Calculated properties

When γ-tungsten trioxide is calculated with GGA-PBE (remark: doubtful), the effective mass of electrons is 0.35 m₀. In experiments on WO3 (P21/c), the electron mass is 0.9 m_e (298 K, approximate value).

We ran r²SCAN on PtPdSi2 [No. 4] (on the lattice of CoPdSi2) and found that its average nearest-neighbor distance is 2.353 Å and its ⟨dNN⟩ (Pt site, 13-fold coordination) is 2.666 Å.

When WZrS4 [No. 187] is calculated with LDA, the computed band gap is 0.00 eV.

We ran GGA-PBEsol on TaGa3 [No. 139] (-1% biaxial strain in the (001) plane) and found that its computed band gap is 0.00 eV.

When ordered K0.5Rb0.5CoF3 [No. 225] is calculated with GGA-PBEsol, the net spin moment is 0.00 μB/atom.

When AuAgSn2 [No. 164] is calculated with GGA-PBE, the density of states N(E) averaged over approximately EF ± 0.2 eV is 0.389 states/eV per atom and the mean Fermi speed is 9.955 10⁵ m/s.

We ran GGA-PBE on K3BiSbCl9 [No. 156] and found that its effective mass of electrons is 0.94 m₀.

We ran LDA on CuIn4GaS8 [No. 216] and found that its ΔHf is -0.70 eV/atom.